Computed values

r2SCAN+U gives BaCo2Si2O7 (space group C2/c) a Ba RMS displacement per axis at 0 K of 0.039 angstrom, a Co RMS displacement per axis at 0 K of 0.044 angstrom, a Si RMS displacement per axis at 0 K of 0.043 angstrom and an O RMS displacement per axis at 0 K of 0.060 angstrom.

DFT (r2SCAN) gives tetragonal YPdAuSi2 (space group I-4m2) a TCR at 300 K of 0.37 % per K, a volume resistivity at 77 K of 2.1 uOhm cm, a ρ_wire (8 nm, 300 K, best of three axes) of 19 uOhm cm, a current-weighted MFP at 300 K of 11 nm, a τ_Drude (300 K) of 13 fs and an electronic thermal conductivity from the Wiedemann–Franz law at 300 K of 57 W/mK.

r2SCAN and r2SCAN+rVV10 gives trigonal InSb3F18 (space group P-3c1) an ε_inf of 2.20, a lattice contribution to the permittivity ε_latt of 2.87, a RI of 1.48, a Δn of 0.000, a normal-incidence reflectance below the band gap of 0.038 and a clamped-ion polarisability of 20.0 Å³ per formula unit.

HSE06 + SOC gives hole transport in orthorhombic CaMg3O4 (space group Pmmm) a S (300 K, doping 1e+18 cm⁻³) of 625 μV/K, a S (300 K, doping 1e+19 cm⁻³) of 428 μV/K, a S (300 K, doping 1e+20 cm⁻³) of 239 μV/K and a S (300 K, doping 1e+21 cm⁻³) of 92 μV/K.

DFT (r2SCAN) predicts that Sr4Al6O12S (space group I-43m) has a frequency of the most intense IR-active phonon of 859 1/cm, a highest infrared intensity among the vibrational modes of 6572 km/mol, a total intensity of the IR-active modes of 12716 km/mol and a highest polar LO phonon frequency of 928 1/cm.

DFT (r2SCAN) gives monoclinic Ca4O(PO4)2 (space group P21) (remark: without LO-TO splitting) a highest optical phonon frequency at Γ of 1133 1/cm.

r2SCAN+rVV10 gives Mo3Te2Se4 (space group P-6m2) (remark: has imaginary modes) a minimum phonon frequency (negative if imaginary) of -9 1/cm and a maximum phonon wavenumber of 347 1/cm.

DFT (PBEsol) gives orthorhombic MnB4 (space group Pnnm) a resistivity ρ at 300 K of 36.0 uOhm cm.

r2SCAN + SOC predicts that orthorhombic In2S3 (space group Imm2) has an undoped thermopower at 900 K with ∇T along a of -246 μV/K, a thermoelectric power of the undoped crystal parallel to the b axis at 900 K of -722 μV/K and a thermoelectric power of the undoped crystal parallel to the c axis at 900 K of -645 μV/K.

hybrid DFT (HSE06) predicts that monoclinic BaNb(PO4)2 (space group C2/m) has an ε_inf of 2.95, a RI of 1.72, a Δn of 0.049, a normal-incidence reflectance below the band gap of 0.070 and a clamped-ion polarisability of 16.5 Å³ per formula unit.

DFT (r2SCAN) gives RhSn2 (space group I4/mcm) a Rh RMS displacement per axis at 298 K of 0.089 angstrom and a Sn RMS displacement per axis at 298 K of 0.081 angstrom.

DFT (r2SCAN) predicts that orthorhombic Cu2O3 (space group Fdd2) has an upper bound on the polarization switching barrier of 86.3 meV per atom, an upper limit on the depth of the polar energy well of 33.7 meV per atom and a nonpolar reference energy per atom above the polar state of 33.7 meV per atom.

r2SCAN + SOC predicts that orthorhombic ordered Hg0.25Zn0.75O (space group Pmn21) (remark: The undoped crystal's own electrons and holes change the coefficient by 10 μV/K or more up to 10¹⁹ per cm³ at 300 K, up to 10²⁰ at 600 K and up to 10²⁰ at 900 K, and the second set's often at heavier doping and lower temperature too. Those values, of which some even have their sign reversed, hang on the gap, and on giving electrons and holes the same relaxation time. r2SCAN usually makes a gap too narrow. HSE06 gives these bands a gap of 1.22 eV) has an intrinsic electron or hole concentration at 300 K of 6.9e+17 per cm³, an intrinsic electron or hole concentration at 600 K of 5.8e+18 per cm³ and an intrinsic electron or hole concentration at 900 K of 1.8e+19 per cm³.

HSE06 + SOC predicts that SrYScTe4 (space group P2/m) has a thermoelectric power of the undoped crystal along its lowest-resistivity direction at 600 K of -14 μV/K, a thermoelectric power of the undoped crystal along its lowest-resistivity direction at 900 K of -38 μV/K, a 600 K undoped thermopower along the axis of second-highest σ of 236 μV/K, a 900 K undoped thermopower along the axis of second-highest σ of 136 μV/K, a Seebeck coefficient S of the undoped material at 600 K along the principal axis of lowest conductivity of -114 μV/K and a Seebeck coefficient S of the undoped material at 900 K along the principal axis of lowest conductivity of -169 μV/K.

DFT (r2SCAN) gives BaZn2O3 (space group Immm) an rms displacement u_rms of Ba along [100] at T = 298 K of 0.080 angstrom, a u_rms(Ba) along b at 298 K of 0.092 angstrom, a Ba c-axis RMS displacement at 298 K of 0.089 angstrom, an rms displacement u_rms of Zn along [100] at T = 298 K of 0.080 angstrom, a u_rms(Zn) along b at 298 K of 0.086 angstrom and a Zn c-axis RMS displacement at 298 K of 0.071 angstrom.

DFT (r2SCAN) predicts that orthorhombic Er2SiO4Se (space group Pbcm) has a hole–LO-phonon Fröhlich coupling αh of 4.17, a binding energy of the hole polaron of 190 meV and an average ħω_LO of 42 meV.

HSE06 + SOC gives electrons in La2Te2S (space group Cmc21) a S (900 K, doping 1e+18 cm⁻³) of -563 μV/K, a S (900 K, doping 1e+19 cm⁻³) of -366 μV/K, a S (900 K, doping 1e+20 cm⁻³) of -181 μV/K and a S (900 K, doping 1e+21 cm⁻³) of -51 μV/K.

DFT (r2SCAN) gives tetragonal Ce2O2Te (space group I4/mmm) a Δa/a (%) per 1% ΔV/V of 0.27 and a linear strain along c (%) per 1% increase in volume of 0.46.

r2SCAN+rVV10 gives cubic Pr4Bi3 (space group I-43d) a maximum phonon wavenumber of 127 1/cm, a phonon band center of 86 1/cm, a ΘD from the first moment of the phonon DOS of 164 K, a maximum phonon gap width Δω_max of 7 1/cm, a vibrational zero-point energy of 15.9 meV per atom and a specific heat cv at 298 K of 0.144 kJ/(kg K).

DFT (r2SCAN) predicts that monoclinic YNbO4 (space group P2/c) has an rms displacement u_rms of Y along [100] at T = 298 K of 0.063 angstrom, a u_rms(Y) along b at 298 K of 0.065 angstrom, an Y c-axis RMS displacement at 298 K of 0.063 angstrom, an rms displacement u_rms of Nb along [100] at T = 298 K of 0.058 angstrom, a u_rms(Nb) along b at 298 K of 0.062 angstrom and a Nb c-axis RMS displacement at 298 K of 0.055 angstrom.

DFT (r2SCAN) predicts that monoclinic Rb2MoO4 (space group C2/m) has a highest polar LO phonon frequency of 907 1/cm.

r2SCAN + SOC gives hole transport in monoclinic ZnC4O4·2H2O (space group C2/c) (remark: The holes are so heavy that they may hop rather than move in bands, which the calculation assumes) a S (300 K, doping 1e+18 cm⁻³) of 752 μV/K, a S (300 K, doping 1e+19 cm⁻³) of 553 μV/K, a S (300 K, doping 1e+20 cm⁻³) of 356 μV/K and a S (300 K, doping 1e+21 cm⁻³) of 160 μV/K.

DFT (r2SCAN) predicts that orthorhombic Zn2SiO5 (space group Imm2) (T/K = 300) has a median free path of the heat carriers of 55 nm, a median group velocity of heat-carrying phonons of 2.7 km/s and a median lifetime of heat-carrying phonons of 17 ps.

DFT (r2SCAN) predicts that tetragonal Ta2NiRuSn2 (space group I-42d) has an εs of 30.4.

DFT (r2SCAN) gives stillwellite-type LaSiBO5 (space group P31) a largest component of the Pockels tensor of 0.72 pm/V, a maximum electro-optic figure of merit n³r of 4.27 pm/V and a largest electro-optic n³r normalised to the permittivity along the field of 0.40 pm/V.

DFT (r2SCAN) gives monoclinic CsNa2Be6(BO3)5 (space group C2) an energy above the hull (EAH) of 7 meV per atom, an atomization energy per atom of 6.13 eV/atom and a mass density of 2.70 g/cm³.

r2SCAN + SOC predicts that monoclinic LaYCrN4 (space group P21/m) has a thermoelectric power of the undoped crystal along its lowest-resistivity direction at 900 K of 130 μV/K, a 900 K undoped thermopower along the axis of second-highest σ of -744 μV/K and a Seebeck coefficient S of the undoped material at 900 K along the principal axis of lowest conductivity of -324 μV/K.

r2SCAN + SOC predicts that electrons in Be2Ge2As3P (space group C2) (remark: The undoped crystal's own electrons and holes change the coefficient by 10 μV/K or more up to 10¹⁸ per cm³ at 900 K, and the second set's often at heavier doping and lower temperature too. Those values hang on the gap, and on giving electrons and holes the same relaxation time. r2SCAN usually makes a gap too narrow. HSE06 gives these bands a gap of 1.24 eV) has a S (600 K, doping 1e+18 cm⁻³) of -528 μV/K, a S (600 K, doping 1e+19 cm⁻³) of -333 μV/K, a S (600 K, doping 1e+20 cm⁻³) of -161 μV/K and a S (600 K, doping 1e+21 cm⁻³) of -78 μV/K.

DFT (r2SCAN) predicts that tetragonal La2Zn2SbAsO2 (space group P4mm) has a vibrational Helmholtz energy A_vib at 50 K of 33 meV per atom, a vibrational Helmholtz energy A_vib at 100 K of 29 meV per atom, a vibrational Helmholtz energy A_vib at 200 K of 9 meV per atom, a vibrational Helmholtz energy A_vib at 298 K of -22 meV per atom, a vibrational Helmholtz energy A_vib at 600 K of -157 meV per atom and a vibrational Helmholtz energy A_vib at 1000 K of -396 meV per atom.

r2SCAN+rVV10 gives CaBi2Te4 (space group R-3m) (at 300 K) a median heat-carrier speed in the least thermally conductive direction of 0.69 km/s and a median relaxation time of heat-carrying phonons along the lowest-κ direction of 43 ps.

DFT (r2SCAN) gives orthorhombic Cu2CdSiTe2S2 (space group Fmm2) (T/K = 300) a median free path of the heat carriers of 67 nm, a median group velocity of heat-carrying phonons of 1.9 km/s and a median lifetime of heat-carrying phonons of 31 ps.

DFT (r2SCAN) predicts that monoclinic Bi2(SeO3)2(SeO4) (space group C2/c) has a Δa/a (%) per 1% ΔV/V of 0.38, a per cent change in b-axis length for a unit-cell volume change of 1 per cent of 0.46 and a linear strain along c (%) per 1% increase in volume of 0.18.